Computed values

| Formula | Space group | Case | Theory | Result |
|---|---|---|---|---|
| CrNb2Se2S4 | Pm, monoclinic | - | r2SCAN+rVV10 | nearest-neighbour Cr–Se distance 2.47 angstrom; nearest-neighbour Nb–S distance 2.47 angstrom |
| C20H24CdCl2N4O10 | P-1, triclinic | - | r2SCAN+rVV10 | electron density-of-states effective mass 2.1 m_0; effective density of states at the conduction band edge at 300 K 7.6e+19 per cm³; ΔE to next CB 0.09 eV; hole effective mass mh* 3.5 m_0; density of states effective mass of holes 4.2 m_0; effective density of states at the valence band edge at 300 K 2.1e+20 per cm³ |
| C4H6CuN8 | P21/c, monoclinic | - | r2SCAN+rVV10 | incompressibility 18 GPa |
| ScRhP | P-62m | - | r²SCAN | average Bader volume per Sc atom 10.1 Å^3; average Bader volume per Rh atom 17.4 Å^3; average Bader volume per P atom 17.6 Å^3 |
| Pd8Sn2P | C2/m, monoclinic | Sn-119 Moessbauer spectrometry | r²SCAN | Sn isomer shift δ (vs. CaSnO3 or SnO2) 1.48 mm/s; quadrupolar splitting for Sn 0.72 mm/s; Vzz at the Sn nucleus -8.59 ×10²¹ V/m²; Sn quadrupolar asymmetry parameter ηQ 0.27 |
| NbVPt2 | P4/mmm, tetragonal | - | r²SCAN | V quadrupolar coupling constant CQ (absolute value) 4.02 MHz; highest NQR transition frequency for V 0.861 MHz |
| Ag4GeSb3Te8 | R-3m, rhombohedral | - | r2SCAN+rVV10 | avg. Im ε_inter for λ from 800 to 2500 nm 19 |
| PdIn2Sn2 | I41/amd | - | HSE06 | computed bandgap energy 0.00 eV |